Simulation summary

Compound & Symmetry & Theory & Result \\
\hline
AlNi$_2$Pt$_6$ & P4$_2$/mnm, tetragonal & r2SCAN meta-GGA & states at the Fermi level per eV per atom of its element (Ni 3d) 0.97; states at the Fermi level per eV per atom of its element (Pt 5d) 0.53; states at the Fermi level per eV per atom of its element (Al 3p) 0.099 \\
FeCoSn4 & I422 & r2SCAN meta-GGA & states at the Fermi level per eV per atom of its element (Fe 3d) 0.50; states at the Fermi level per eV per atom of its element (Co 3d) 0.94; states at the Fermi level per eV per atom of its element (Sn 5s) 0.061; states at the Fermi level per eV per atom of its element (Sn 5p) 0.19 \\
Bi$_4$Pd$_5$ & I4/m, tetragonal & r2SCAN meta-GGA & states at the Fermi level per eV per atom of its element (Pd 4d) 0.34; states at the Fermi level per eV per atom of its element (Bi 6s) 0.048; states at the Fermi level per eV per atom of its element (Bi 6p) 0.60 \\
RuTiV & Cmcm, orthorhombic & r2SCAN meta-GGA & states at the Fermi level per eV per atom of its element (Ti 3d) 0.31; states at the Fermi level per eV per atom of its element (V 3d) 0.50; states at the Fermi level per eV per atom of its element (Ru 4d) 0.18 \\
As$_2$P$_2$TiZr$_3$ & P3m1, trigonal & r2SCAN meta-GGA & states at the Fermi level per eV per atom of its element (Zr 4d) 0.49; states at the Fermi level per eV per atom of its element (Ti 3d) 0.71; states at the Fermi level per eV per atom of its element (As 4s) 0.005; states at the Fermi level per eV per atom of its element (As 4p) 0.045; states at the Fermi level per eV per atom of its element (P 3p) 0.030 \\
AlGe$_3$Rh$_4$Y$_2$ & P-4m2, tetragonal & r2SCAN meta-GGA & states at the Fermi level per eV per atom of its element (Y 4d) 1.03; states at the Fermi level per eV per atom of its element (Rh 4d) 0.60; states at the Fermi level per eV per atom of its element (Al 3p) 0.63; states at the Fermi level per eV per atom of its element (Ge 4s) 0.056; states at the Fermi level per eV per atom of its element (Ge 4p) 0.54 \\
La$_4$O$_{19}$Os$_6$ & I23, cubic & r2SCAN meta-GGA & states at the Fermi level per eV per atom of its element (La 5d) 0.005; states at the Fermi level per eV per atom of its element (La 4f) 0.002; states at the Fermi level per eV per atom of its element (Os 5d) 0.097; states at the Fermi level per eV per atom of its element (O 2p) 0.012 \\
Al$_2$CaPd$_2$ & I4/mmm, tetragonal & r2SCAN meta-GGA & states at the Fermi level per eV per atom of its element (Ca 3d) 0.38; states at the Fermi level per eV per atom of its element (Pd 4d) 0.18; states at the Fermi level per eV per atom of its element (Al 3p) 0.44 \\